Calculated properties

Q: What does r²SCAN+SOC give for InMg₃Sr₈Ba₄ (I4mm)?
A: The computed band gap is 0.00 eV.